First-principles data

Calculations on a Hf atom occupying a Ga lattice site in Ga₃N₁₃P₆ (R3m, No. 160) with the study of a defect in HSE06 (with r²SCAN's lattice and size correction) yield a Hf donor level below the conduction band minimum (HSE06) of 0.97 eV, a defect acceptor ionization energy EA − EV calculated with HSE06 of 3.91 eV and a HSE06 depth of the defect's deepest level from the nearer band edge of 0.97 eV.

Calculations on Hf on Ga's site in ZnBeGaPN4 (Pc) with the study of a defect in HSE06 (with r²SCAN's lattice and size correction) yield a Hf donor level below the conduction band minimum (HSE06) of 0.80 eV, a defect acceptor ionization energy EA − EV calculated with HSE06 of 5.16 eV and a HSE06 depth of the defect's deepest level from the nearer band edge of 0.80 eV.